Simulation summary

compound	space group	case	functional	result
RhCu	I4_1/amd, no. 141	-	mBEEF	density of states within about 0.2 eV of the Fermi level 1.080 states/eV per atom; mean Fermi velocity 2.458 10⁵ m/s
Zr3FeAl3Si2	P-62m, no. 189	(10-10) surface plane, 22.8 Å film	r2SCAN	density of states within about 0.2 eV of the Fermi level 0.497 states/eV per atom